WSTe [#186], P3m1-ordered, unlike-pair fraction 40% by PBE+D3(BJ) -> configurational energy relative to the ordered P-3m1 structure containing 10% unlike pairs -19.79 meV/atom